DFT results

Calculations on CdZn<sub>5</sub>Se<sub>3</sub>S<sub>3</sub> (#25) with HSE06 yield a cell volume per atom of 22.4 Å³/atom.